DFT results

Task: estimate the r2SCAN result for cubic CoAl in Pm-3m (in uniaxial strain normal to (100), lateral lattice held) (remark: run without spin, though a magnetic state lies lower at the highest stress; past the first instability in r2SCAN).
Answer: dilatation at 66% applied strain in tension 66.0 % and dilatation at 69% applied strain in tension 69.0 %

Task: estimate the r2SCAN result for hexagonal VSi2 in P6222 (C40 structure, in tension along [2-1-10], other stresses relaxed) (remark: run without spin, though a magnetic state lies lower at the highest stress).
Answer: dilatation at 15% applied strain in tension 11.6 %, dilatation at 17.5% applied strain in tension 13.4 %, dilatation at 20% applied strain in tension 15.1 % and dilatation at 22.5% applied strain in tension 16.8 %

Task: estimate the r2SCAN result for cubic CaO in Fm-3m (in shear on (001) along [110], other stresses relaxed).
Answer: ΔV/V0 at shear strain γ = 21% -0.9 %, ΔV/V0 at shear strain γ = 24.5% -1.2 %, ΔV/V0 at shear strain γ = 28% -1.4 % and ΔV/V0 at shear strain γ = 31.5% -1.6 %

Q: What does r2SCAN give for cubic Al3Sc in Pm-3m (L12 structure, under a constant hydrostatic pressure of 8 GPa, in tension along [111], other stresses relaxed, stress and strain counted from the hydrostatic state)?
A: The dilatation at 15% applied strain in tension is 11.5 %, the dilatation at 17.5% applied strain in tension is 13.5 %, the dilatation at 20% applied strain in tension is 15.6 %, the dilatation at 22.5% applied strain in tension is 17.7 %, the dilatation at 25% applied strain in tension is 19.9 % and the dilatation at 27.5% applied strain in tension is 22.1 %.

Q: What does r2SCAN give for an ordered alloy with copper at a site fraction x = 1/8 on the titanium sublattice of TiN in Fm-3m (neutral Ti7CuN8 cell of symmetry R3m, in tension along [100], other stresses relaxed) (remark: the cell distorts with no load, and only one orientation of that was followed)?
A: The dilatation at 9.4% applied strain in tension is 5.3 % and the dilatation at 10% applied strain in tension is 5.6 %.

Task: estimate the r2SCAN result for orthorhombic TiSi2 in Cmcm (C49 structure, axes a < c < b, in shear on (010) along [001], other stresses relaxed).
Answer: ΔV/V0 at shear strain γ = 1.4% 0.0 %, ΔV/V0 at shear strain γ = 3.5% 0.2 %, ΔV/V0 at shear strain γ = 7% 0.7 %, ΔV/V0 at shear strain γ = 10.5% 1.5 %, ΔV/V0 at shear strain γ = 14% 2.6 % and ΔV/V0 at shear strain γ = 17.5% 3.7 %

Q: What does r2SCAN give for hexagonal WC in P-6m2 (WC-type structure, in shear on (11-22) along [-1-123], other stresses relaxed)?
A: The ΔV/V0 at shear strain γ = 21% is 0.9 %, the ΔV/V0 at shear strain γ = 24.5% is 1.6 %, the ΔV/V0 at shear strain γ = 28% is 2.6 % and the ΔV/V0 at shear strain γ = 31.5% is 3.8 %.

Q: What does r2SCAN give for an ordered alloy with tellurium at a site fraction x = 1/16 on the silicon sublattice of Si in Fd-3m (neutral Si15Te cell of symmetry R3m, in tension along [111], other stresses relaxed) (remark: the cell distorts with no load, and only one orientation of that was followed; a metastable form, as the cell has a lower one with no load)?
A: The dilatation at 15% applied strain in tension is 10.6 %, the dilatation at 16.2% applied strain in tension is 11.8 %, the dilatation at 16.9% applied strain in tension is 12.5 %, the dilatation at 17.2% applied strain in tension is 12.8 % and the dilatation at 17.5% applied strain in tension is 13.2 %.

Q: What does r2SCAN give for HfSi2 in Cmcm (C49 structure, axes c < a < b, in tension along [010], other stresses relaxed)?
A: The dilatation at 15% applied strain in tension is 8.7 %, the dilatation at 17.5% applied strain in tension is 10.0 %, the dilatation at 20% applied strain in tension is 11.1 %, the dilatation at 22.5% applied strain in tension is 12.0 %, the dilatation at 25% applied strain in tension is 12.8 % and the dilatation at 27.5% applied strain in tension is 13.5 %.

Q: What does r2SCAN give for TaAl3 in I4/mmm (D022 structure, under a constant hydrostatic pressure of 8 GPa, in shear on (001) along [010], other stresses relaxed, stress and strain counted from the hydrostatic state)?
A: The ΔV/V0 at shear strain γ = 1.4% is 0.0 %, the ΔV/V0 at shear strain γ = 3.5% is 0.1 %, the ΔV/V0 at shear strain γ = 7% is 0.4 %, the ΔV/V0 at shear strain γ = 10.5% is 0.9 %, the ΔV/V0 at shear strain γ = 14% is 1.6 % and the ΔV/V0 at shear strain γ = 17.5% is 2.3 %.

Q: What does r2SCAN give for cubic Ru in Fm-3m (in uniaxial strain normal to (100), lateral lattice held) (remark: run without spin, though a magnetic state lies lower at the highest stress; past the first instability in r2SCAN)?
A: The dilatation at 27% applied strain in tension is 27.0 %, the dilatation at 30% applied strain in tension is 30.0 % and the dilatation at 33% applied strain in tension is 33.0 %.

Task: estimate the r2SCAN result for NiAl in Pm-3m (in shear on (112) along [11-1], other stresses relaxed) (remark: past the first instability in r2SCAN).
Answer: ΔV/V0 at shear strain γ = 14% 0.9 %, ΔV/V0 at shear strain γ = 17.5% 1.4 %, ΔV/V0 at shear strain γ = 21% 2.1 %, ΔV/V0 at shear strain γ = 24.5% 2.9 %, ΔV/V0 at shear strain γ = 28% 3.8 % and ΔV/V0 at shear strain γ = 31.5% 4.8 %